Formula & System & Functional & Remark & BE(O 1s) relative to E$_{vac}$ of the surface prior to adsorption (single-line experimental calibration) [eV] & O 1s binding energy shift relative to the substrate peak [eV] \\
\hline
low-cristobalite SiO$_2$ (101) facet terminated by single silanols at 4.9/nm² & surface O atom (bonded to H and Si, and to Al of the adsorbate; donating an H bond to O; 0.1 Å below the adsorbate-free surface's top heavy atom) beside intact adsorbed AlMe2Cl, coverage 0.61 per nm² & PBEsol ΔSCF on r²SCAN+rVV10 geometries & its lab check passed, but had no case like this & 539.50 & 1.56 \\